First-principles data

Task: estimate the PBEsol ΔSCF on HSE06 geometries result for an O atom (bonded to 2 Al at 1.77 to 1.88 Å and 1 Ga at 1.85 Å; 4.7 Å from the defect's centre; 0.5 Å into the amorphous Al2O3 from the interface) at an O vacancy (charge 0; 1.4 Å into the amorphous InGaZn4O7 from the interface) in a stack of amorphous Al$_2$O$_3$/amorphous InGaZn$_4$O$_7$ heterostructure (remark: atoms' shifts narrowly missed their lab check; one small model of the interface).
Answer: core-level O 1s binding-energy shift (relative to the same atom without the defect) 0.00 eV, initial-state part of the O 1s shift (relative to the same atom without the defect) -0.04 eV and final-state (screening) part of the O 1s shift (relative to the same atom without the defect) 0.04 eV

Q: What does r²SCAN ΔSCF give for an O atom (neighbours Zn at 1.98 Å (which has 4 O), In at 2.17 Å (5 O), In at 2.21 Å (6 O), In at 2.32 Å (6 O); 2.87 Å from the defect) at interstitial H (charge -1; as H on metal; nearest metals In at 1.8 Å, Zn at 2.2 Å, Zn at 2.5 Å, In at 2.7 Å and In at 3.0 Å) in amorphous indium-zinc oxide (2:1 In:Zn) (remark: not checked against measurements; a learned potential made the glass; usually not the lowest form at this charge; includes a lasting rearrangement of the glass; without the cell's charged background, about 0.2 eV higher per unit of positive charge)?
A: The core-level O 1s binding-energy shift (relative to its element's mean in the defect-free film) is -0.02 eV.

Task: estimate the PBEsol ΔSCF on r²SCAN+rVV10 geometries result for an O atom (bonded to C, and to Ru of the surface; one of 3 alike) of intact adsorbed Cr(CO)6 on (2×2)-O_hcp/Ru(0001) at θ_O = 0.25 (coverage 0.99 per nm²) (remark: not checked against measurements; at best metastable, as a reacted form is lower).
Answer: core-level O 1s binding-energy shift (relative to O bonded to C in gaseous Cr(CO)6, after adding the adsorbate-free surface's work function) -3.35 eV

Task: estimate the LAK ΔSCF on r²SCAN geometries result for an O atom (of a hydroxyl; neighbours Zn at 1.94 Å (which has 4 O), Zn at 2.08 Å (4 O), Zn at 2.26 Å (5 O); H at 0.996 Å; 1.0 Å from the defect) at interstitial H (charge -1; as a hydroxyl; nearest metals Zn at 2.3 Å, Zn at 2.3 Å, Zn at 2.5 Å, Zn at 2.6 Å and Zn at 2.8 Å) in a-InGaZnO (In:Ga:Zn = 2:1:3) (remark: a learned potential made the glass; metals trap two of the electrons, and in HSE06 such forms are almost never as stable as charge +1; includes a lasting rearrangement of the glass; without the cell's charged background, about 0.2 eV higher per unit of positive charge).
Answer: core-level O 1s binding-energy shift (relative to its element's mean in the defect-free film) 0.84 eV

Q: What does PBEsol ΔSCF on r²SCAN geometries give for a La-site vacancy next to a Hf atom occupying a La lattice site in hexagonal La$_2$O$_3$ (charge 0, on the O site with 4 La at 2.37 to 2.45 Å, atom: O with 1 O at 1.49 Å, 1 Hf at 2.23 Å and 2 La at 2.50 to 2.58 Å, part of the defect) (remark: such values missed their lab check)?
A: The core-level O 1s binding-energy shift (relative to the mean over O's sites in the perfect crystal) is 2.94 eV.

Task: estimate the HSE06 ΔSCF on r²SCAN+rVV10 geometries result for an O atom (in O3; bonded to 2 O) of reacted O3 (turned into ClO3 (with Cl from the slab, on Si)) on (101)-oriented α-cristobalite SiO$_2$ with 4.9 × 10¹⁴ surface Cl atoms/cm² (coverage 0.61 per nm²) (remark: not checked against measurements; other products may be lower; less sure, as electrons probably drifted into a level that the hole pulls down).
Answer: core-level O 1s binding-energy shift (relative to O bonded to 2 O in gaseous O3) -5.64 eV

Q: What does PBEsol ΔSCF on r²SCAN geometries give for Mg on Hf's site next to Y on Hf's site in HfZrO4 [Pc] (polar orthorhombic phase, Hf and Zr in alternate (001) planes, charge -1, atom: O with 1 O at 1.51 Å, 1 Mg at 1.99 Å, 1 Zr at 2.22 Å and 1 Y at 3.05 Å, 2.0 Å from the defect) (remark: such values missed their lab check; less sure, as charge may have moved towards the hole)?
A: The core-level O 1s binding-energy shift (relative to the same site in the perfect crystal) is 1.98 eV and the core-level O 1s binding-energy shift (relative to the mean over O's sites in the perfect crystal) is 1.75 eV.

Task: estimate the PBEsol ΔSCF on r²SCAN geometries result for a Si atom occupying a Ge lattice site next to a F atom occupying an O lattice site in rutile GeO$_2$ [P4$_2$/mnm] (charge +1, atom: O with 1 Si at 1.70 Å and 2 Ge at 1.89 Å, 1.7 Å from the defect) (remark: such values missed their lab check).
Answer: core-level O 1s binding-energy shift (relative to the perfect crystal) 0.82 eV

Task: estimate the PBEsol ΔSCF on HSE06 geometries result for an O atom (bonded to 3 Hf at 2.01 to 2.22 Å; 2.3 Å from the defect's centre; 2.3 Å into the amorphous HfO2 from the interface) at an O vacancy with added H (charge -1; 1.5 Å into the amorphous HfO2 from the interface) in a stack of amorphous HfO$_2$/amorphous SiO$_2$ heterostructure (remark: atoms' shifts narrowly missed their lab check; one small model of the interface).
Answer: core-level O 1s binding-energy shift (relative to the mean line inside the amorphous HfO2 without the defect) 0.34 eV, initial-state part of the O 1s shift (relative to the mean line inside the amorphous HfO2 without the defect) 0.32 eV and final-state (screening) part of the O 1s shift (relative to the mean line inside the amorphous HfO2 without the defect) 0.02 eV

Task: estimate the PBEsol ΔSCF on HSE06 geometries result for an O atom (bonded to 2 Si at 1.61 to 1.65 Å with an angle of 148°; 2.2 Å from the defect's centre; 1.1 Å into the amorphous SiO2 from the Si/SiO2 interface at the channel's upper face) at an O vacancy (charge 0; 0.1 Å into the amorphous SiO2 from the Si/SiO2 interface at the channel's upper face) in a stack of film of Hf$_{0.5}$Zr$_{0.5}$O$_2$ on SiO$_2$-covered Si(001) (remark: atoms' shifts narrowly missed their lab check; one small model of the interface).
Answer: core-level O 1s binding-energy shift (relative to the mean line inside the amorphous SiO2 on the channel's upper face without the defect) -0.61 eV, initial-state part of the O 1s shift (relative to the mean line inside the amorphous SiO2 on the channel's upper face without the defect) 0.04 eV and final-state (screening) part of the O 1s shift (relative to the mean line inside the amorphous SiO2 on the channel's upper face without the defect) -0.65 eV

Q: What does r²SCAN ΔSCF on HSE06 geometries give for an O atom (bonded to 1 S at 1.50 Å and 1 Zn at 2.04 Å with an angle of 128°; bonded to the added S; 1.5 Å into the amorphous InGa3Zn2O8 from the interface) at an O vacancy with added S (charge +6; 0.3 Å into the amorphous InGa3Zn2O8 from the interface) in a stack of amorphous Al2O3 on amorphous InGa3Zn2O8 (remark: atoms' shifts narrowly missed their lab check; one small model of the interface; includes a wider rearrangement of the stack; an unsure alignment; atoms move off their sites; the passivant doesn't stay bonded at the defect)?
A: The core-level O 1s binding-energy shift (relative to the same atom without the defect) is 2.69 eV.

Q: What does HSE06 ΔSCF give for an O atom (bonded to 1 Ga at 1.85 Å and 3 Zn at 2.06 to 2.18 Å; 4.9 Å from the defect's centre; 5.9 Å into the amorphous InGaZn4O7 from the other interface) at an O vacancy (charge +2; 5.5 Å into the amorphous InGaZn4O7 from the interface) in a stack of amorphous HfO$_2$/amorphous InGaZn$_4$O$_7$ heterostructure (remark: atoms' shifts narrowly missed their lab check; one small model of the interface; includes a wider rearrangement of the stack)?
A: The core-level O 1s binding-energy shift (relative to the same atom without the defect) is 0.71 eV.

Task: estimate the PBEsol ΔSCF on r²SCAN geometries result for Ga on Al's site next to Si on Al's site in α-Al2O3 [R-3c] (charge +1, atom: O with 1 Si at 1.75 Å, 2 Al at 1.90 to 2.00 Å and 1 Ga at 2.18 Å, 1.8 Å from the defect) (remark: such values missed their lab check).
Answer: core-level O 1s binding-energy shift (relative to the perfect crystal) 0.65 eV

Q: What does HSE06 ΔSCF on r²SCAN geometries give for the O atom (of those within 4 Å) whose 1s level changes most at an O vacancy (charge 0) in amorphous gallium-zinc oxide (1:2 Ga:Zn) (remark: not checked against measurements; a learned potential made the glass; some sites include a lasting rearrangement of the glass)?
A: The core-level O 1s binding-energy shift (relative to its element's mean in the defect-free film, mean over 28 sites) is -0.24 eV, the core-level O 1s binding-energy shift (relative to its element's mean in the defect-free film, lowest of 28 sites) is -0.97 eV, the core-level O 1s binding-energy shift (relative to its element's mean in the defect-free film, highest of 28 sites) is 1.14 eV, the scatter (1σ) of the core-level O 1s binding-energy shift (over 28 sites) is 0.58 eV, the core-level O 1s binding-energy shift (relative to its element's mean in the defect-free film, mean over the 6 sites where it's bonded to 2 Ga and 1 Zn) is 0.15 eV and the core-level O 1s binding-energy shift (relative to its element's mean in the defect-free film, mean over the 5 sites where it's bonded to 1 Ga and 2 Zn) is -0.46 eV.

Q: What does r²SCAN ΔSCF give for an O atom (neighbours Zn at 1.94 Å (which has 4 O), Ga at 1.98 Å (6 O), Zn at 2.07 Å (5 O), Ga at 2.11 Å (5 O); 2.52 Å from the defect) at interstitial H (charge -1; as H on metal; nearest metals Ga at 1.6 Å, Zn at 2.1 Å, Ga at 2.9 Å, Zn at 3.0 Å and Zn at 3.3 Å) in amorphous gallium-zinc oxide (1:1 Ga:Zn) (remark: not checked against measurements; a learned potential made the glass; usually not the lowest form at this charge; without the cell's charged background, about 0.2 eV higher per unit of positive charge)?
A: The core-level O 1s binding-energy shift (relative to its element's mean in the defect-free film) is -0.82 eV.

Task: estimate the LAK ΔSCF on r²SCAN geometries result for an O atom (neighbours Ga at 1.81 Å (which has 4 O), Ga at 1.84 Å (4 O), Ga at 2.03 Å (5 O)) in Ga$_2$O$_3$ in the amorphous state (defect-free, quenched sample 7) (remark: not checked against measurements; a learned potential made the glass).
Answer: core-level O 1s binding-energy shift (relative to its element's mean in the defect-free film) 0.47 eV

Q: What does LAK ΔSCF on r²SCAN geometries give for the O atom (of those within 4 Å) whose 1s level changes most at an O vacancy (charge +2) in a-InGaZnO (In:Ga:Zn = 1:2:1) (remark: not checked against measurements; a learned potential made the glass; without the cell's charged background, about 0.2 eV higher per unit of positive charge; some sites aren't minima in HSE06; some sites include a lasting rearrangement of the glass)?
A: The core-level O 1s binding-energy shift (relative to its element's mean in the defect-free film, mean over 34 sites) is 0.48 eV, the core-level O 1s binding-energy shift (relative to its element's mean in the defect-free film, lowest of 34 sites) is -0.49 eV, the core-level O 1s binding-energy shift (relative to its element's mean in the defect-free film, highest of 34 sites) is 1.46 eV, the core-level O 1s binding-energy shift (relative to its element's mean in the defect-free film, mean over the 6 sites where it's bonded to 2 Ga and 1 Zn) is 0.57 eV, the core-level O 1s binding-energy shift (relative to its element's mean in the defect-free film, mean over the 3 sites where it's bonded to 2 Ga and 2 Zn) is 0.75 eV and the core-level O 1s binding-energy shift (relative to its element's mean in the defect-free film, mean over the 3 sites where it's bonded to 3 Ga) is 0.86 eV.

Q: What does HSE06 ΔSCF on r²SCAN geometries give for the F interstitial next to a Zr atom occupying a Hf lattice site in baddeleyite-type HfO$_2$ (charge -1, atom: O with 2 Hf at 2.06 to 2.12 Å, 1 Zr at 2.10 Å, 1 F at 2.26 Å and 2 O at 2.46 to 2.65 Å, 2.1 Å from the defect) (remark: such values missed their lab check)?
A: The core-level O 1s binding-energy shift (relative to the same site in the perfect crystal) is -0.61 eV and the core-level O 1s binding-energy shift (relative to the mean over O's sites in the perfect crystal) is -0.87 eV.

Task: estimate the PBEsol ΔSCF on HSE06 geometries result for an O atom (bonded to 2 Ge at 1.74 to 1.75 Å with an angle of 135°; 2.6 Å from the defect's centre; 2.8 Å into the amorphous GeO2 from the interface) at an O vacancy (charge 0; 2.6 Å into the amorphous GeO2 from the interface) in a stack of GeO2 on Ge(001) (remark: atoms' shifts narrowly missed their lab check; one small model of the interface).
Answer: core-level O 1s binding-energy shift (relative to the mean line inside the amorphous GeO2 without the defect) -0.18 eV, initial-state part of the O 1s shift (relative to the mean line inside the amorphous GeO2 without the defect) -0.06 eV and final-state (screening) part of the O 1s shift (relative to the mean line inside the amorphous GeO2 without the defect) -0.12 eV

Q: What does PBEsol ΔSCF on r²SCAN+rVV10 geometries give for an O atom (in C6H18N3O3Ti; bonded to H and O; donating an H bond to O) of the adsorbed product of the step O-Ti(NMe2)3* + O3 → O-Ti(NMe2)2(NMeCH2-OOOH)* (earlier: Ti(NMe2)4 binds at O-H and loses NMe2 as HNMe2) on hydroxylated anatase TiO$_2$(001) slab with 4.7 terminally bound OH per nm² of surface (coverage 0.78 per nm²) (remark: not checked against measurements; the real surface's full reconstruction is left out; the product may have lower forms; less sure, as electrons probably drifted into a level that the hole pulls down)?
A: The core-level O 1s binding-energy shift (relative to O bonded to O in gaseous O3) is -2.82 eV.

Task: estimate the HSE06 ΔSCF on r²SCAN geometries result for Ti on Mg's site next to a vacancy of Mg in MgO [Fm-3m] (charge 0, atom: O with 1 Ti at 2.00 Å and 5 Mg at 2.14 to 2.25 Å, 2.0 Å from the defect) (remark: such values missed their lab check).
Answer: core-level O 1s binding-energy shift (relative to the perfect crystal) 0.73 eV

Q: What does PBEsol ΔSCF on r²SCAN+rVV10 geometries give for an O atom (in a molecule with no bond to the surface; bonded to 3 H; donating 3 H bonds to O) of intact adsorbed H2O on AlN(0001) surface with 3/4 of the topmost Al atoms terminated by OH and the remaining 1/4 by H$_2$O (coverage 1.00 per nm²) (remark: not checked against measurements; the slab has an unscreened polarization field; the surface is metastable, as it has a lower form)?
A: The core-level O 1s binding-energy shift (relative to O bonded to 2 H in gaseous H2O) is -1.88 eV.

Task: estimate the r²SCAN ΔSCF result for an O atom (of a hydroxyl; neighbours In at 2.11 Å (which has 5 O), In at 2.25 Å (4 O), In at 2.46 Å (5 O); H at 1.027 Å; 1.03 Å from the defect) at interstitial H (charge -1; as a hydroxyl; nearest metals In at 2.5 Å, In at 2.7 Å, In at 2.8 Å, In at 2.9 Å and In at 2.9 Å) in In$_2$O$_3$ in the amorphous state (remark: a learned potential made the glass; it may ionize in a larger cell; metals trap two of the electrons, and in HSE06 such forms are almost never as stable as charge +1; includes a lasting rearrangement of the glass; without the cell's charged background, about 0.2 eV higher per unit of positive charge).
Answer: core-level O 1s binding-energy shift (relative to its element's mean in the defect-free film) 0.63 eV

Q: What does HSE06 ΔSCF on r²SCAN geometries give for an O atom (neighbours Ga at 1.83 Å (which has 4 O), Ga at 1.91 Å (4 O), Zn at 1.99 Å (4 O); 2.49 Å from the defect) at interstitial H (charge -1; as H on metal; nearest metals Ga at 1.6 Å, Ga at 2.3 Å, Ga at 2.8 Å, Ga at 2.9 Å and Zn at 3.0 Å) in amorphous Ga-Zn oxide (Ga:Zn = 5:1) (remark: not checked against measurements; a learned potential made the glass; usually not the lowest form at this charge; without the cell's charged background, about 0.2 eV higher per unit of positive charge)?
A: The core-level O 1s binding-energy shift (relative to its element's mean in the defect-free film) is -0.32 eV.

Q: What does r²SCAN ΔSCF give for an O atom (neighbours Zn at 1.86 Å (which has 4 O), Zn at 2.01 Å (5 O), In at 2.12 Å (5 O), In at 2.27 Å (5 O); 2.72 Å from the defect) at an O vacancy (charge 0; the missing O was bonded to 2 In and 2 Zn; nearest metals In at 1.6 Å, Zn at 1.9 Å, In at 2.2 Å, Zn at 2.7 Å and In at 3.8 Å) in amorphous In-Zn oxide (In:Zn = 5:1) (remark: not checked against measurements; a learned potential made the glass; it may ionize in a larger cell)?
A: The core-level O 1s binding-energy shift (relative to its element's mean in the defect-free film) is 0.40 eV.

Q: What does r²SCAN ΔSCF on HSE06 geometries give for an O atom (bonded to 1 H at 0.99 Å and 2 Al at 1.77 to 1.99 Å; bonded to the added H; 4.1 Å into the amorphous Al2O3 from the interface) at an O vacancy with added H (charge +3; 3.4 Å into the amorphous Al2O3 from the interface) in a stack of amorphous Al$_2$O$_3$/amorphous InGaZnO$_4$ heterostructure (remark: atoms' shifts narrowly missed their lab check; one small model of the interface; includes a wider rearrangement of the stack; atoms move off their sites; the passivant doesn't stay bonded at the defect)?
A: The core-level O 1s binding-energy shift (relative to the same atom without the defect) is 1.73 eV.

Q: What does r²SCAN ΔSCF on HSE06 geometries give for an O atom (bonded to 2 Al at 1.78 to 1.83 Å and 1 Ga at 2.17 Å; 2.5 Å from the defect's centre; 0.9 Å into the amorphous Al2O3 from the interface) at an O vacancy (charge 0; 1.0 Å into the amorphous Al2O3 from the interface) in a stack of non-crystalline Al$_2$O$_3$ on the (-201) plane of beta-phase Ga$_2$O$_3$ (remark: atoms' shifts narrowly missed their lab check; one small model of the interface; the glass has partly ordered)?
A: The core-level O 1s binding-energy shift (relative to the same atom without the defect) is -0.15 eV.

Task: estimate the PBEsol ΔSCF on HSE06 geometries result for an O atom (bonded to 3 Hf at 2.02 to 2.29 Å; 2.1 Å from the defect's centre; 5.6 Å into the amorphous HfO2 from the other interface) at an O vacancy (charge +2; 5.8 Å into the amorphous HfO2 from the interface) in a stack of amorphous HfO$_2$/amorphous InGa$_3$Zn$_2$O$_8$ heterostructure (remark: atoms' shifts narrowly missed their lab check; one small model of the interface).
Answer: core-level O 1s binding-energy shift (relative to the mean line inside the amorphous HfO2 without the defect) 0.41 eV, initial-state part of the O 1s shift (relative to the mean line inside the amorphous HfO2 without the defect) 0.46 eV and final-state (screening) part of the O 1s shift (relative to the mean line inside the amorphous HfO2 without the defect) -0.05 eV

Task: estimate the r²SCAN ΔSCF result for an O atom (neighbours Zn at 1.85 Å (which has 3 O), Zn at 2.01 Å (4 O), Zn at 2.07 Å (4 O), In at 2.09 Å (5 O); 3.67 Å from the defect) at an O vacancy (charge +2; the missing O was bonded to 1 In and 2 Zn; nearest metals Zn at 2.0 Å, In at 2.1 Å, Zn at 2.4 Å, Zn at 3.4 Å and Zn at 3.4 Å) in amorphous In-Zn oxide (In:Zn = 1:1) (remark: not checked against measurements; a learned potential made the glass; includes a lasting rearrangement of the glass; without the cell's charged background, about 0.2 eV higher per unit of positive charge).
Answer: core-level O 1s binding-energy shift (relative to its element's mean in the defect-free film) 0.66 eV

Task: estimate the r²SCAN ΔSCF on HSE06+D3(BJ) geometries result for an O atom (bonded to 3 Hf at 2.02 to 2.13 Å; 1.8 Å from the defect's centre; 3.3 Å into the amorphous HfO2 from the interface) at an O vacancy (charge +2; 4.2 Å into the amorphous HfO2 from the interface) in a stack of non-crystalline HfO$_2$ on top of a single MoS$_2$ monolayer (remark: atoms' shifts narrowly missed their lab check; one small model of the interface).
Answer: core-level O 1s binding-energy shift (relative to the mean line inside the amorphous HfO2 without the defect) 0.91 eV

Q: What does r²SCAN ΔSCF give for the F interstitial next to a La atom occupying a Zr lattice site in monoclinic ZrO$_2$ [P2$_1$/c] (charge -2, atom: O with 3 Zr at 2.01 to 2.89 Å, 1 La at 2.37 Å, 1 F at 2.40 Å and 1 O at 2.41 Å, 2.4 Å from the defect) (remark: such values missed their lab check)?
A: The core-level O 1s binding-energy shift (relative to the same site in the perfect crystal) is -0.97 eV, the core-level O 1s binding-energy shift (relative to the mean over O's sites in the perfect crystal) is -1.19 eV, the initial-state part of the O 1s shift (relative to the same site in the perfect crystal) is -0.90 eV and the final-state (screening) part of the O 1s shift (relative to the same site in the perfect crystal) is -0.07 eV.

Task: estimate the PBEsol ΔSCF on r²SCAN geometries result for an O atom (bonded to 2 W at 2.03 to 2.45 Å and 2 Hf at 2.12 to 2.35 Å; 2.4 Å from the defect's centre; 1.7 Å into the orthorhombic Hf0.5Zr0.5O2 from the electrode's outer plane that the polarization points away from) at interstitial H (0.9 Å outside the electrode's outer plane that the polarization points away from) in a stack of metal–insulator–metal stack of o-Hf$_{0.5}$Zr$_{0.5}$O$_2$ and two W(001) contacts, enriched in oxygen by 6.0 atoms per nm² (remark: atoms' shifts narrowly missed their lab check; one small model of the interface; the stack has a lower, rebuilt form).
Answer: core-level O 1s binding-energy shift (relative to the same atom without the defect) -0.04 eV, initial-state part of the O 1s shift (relative to the same atom without the defect) -0.12 eV and final-state (screening) part of the O 1s shift (relative to the same atom without the defect) 0.08 eV